First-principles data

Compound  Symmetry  Case  Method  Remark  Charge-state transition level (-/3-) referenced to the VBM [eV]  Charge-state transition level (-/3-) under the CBM [eV]
arsenic(III) selenide  C2/m, #12  arsenic-site ruthenium (Ru(As)), 4i lattice site, nearest-neighbour shell of 6 Se atoms, mean separation 2.68 Å  r2SCAN+rVV10 with HSE06 band edges  less sure for a partly filled d or f shell; a charge may not be stable; the carriers may be the host's own; this method missed its lab check  1.00  0.06